Simulation summary

the gas-phase dissociative ionization e⁻ + Ti(NMe2)2 → Ti(NMe2) + NMe2⁺ + 2 e⁻ by PBE0-D3(BJ)//ωB97X-D3(BJ) (remark: not checked against measurements; a ground state's spin is unsure; the ion is taken intact, though it has a lower isomer) => thermochemical threshold energy at 0 K 12.12 eV